First-principles data

At the r2SCAN+rVV10 level, tetraisopropoxohafnium adsorbed on amorphous Al2O3 with 7.2 OH per nm² (2.22 nm² cell) (remark: includes a surface proton's move; one patch of a glass that a learned potential made; the slab has a lower form) shows a shortest oxygen–aluminum distance, from the molecule to the surface of 1.83 angstrom, a shortest hafnium–oxygen distance, from the molecule to the surface of 2.35 angstrom, a largest Hf-O bond stretch on adsorption of 18 % and a Bader net charge of the adsorbate of -0.09 e.